Computed values

Calculations on the initial uptake of Si2Cl6 with no inhibitor on bare W(110) versus amorphous Si3N4 with 4.3 NH2 and 4.3 NH per nm² (precursor at 10 Pa) with transition-state theory on r2SCAN+rVV10 (no better than guessing on published processes) (remark: this method missed its lab check on sticking probabilities; first steps on ideal surfaces, not a film's selectivity; one patch of a glass that a learned potential made; the slab has a lower form; this approach missed its lab check on selectivity) yield a log10 of the relative uptake rate on W(110) versus Si3N4 at 250 °C of 1.6, a log10 of the relative uptake rate on W(110) versus Si3N4 at 400 °C of 2.5 and a log10 of the relative uptake rate on W(110) versus Si3N4 at 550 °C of 2.6.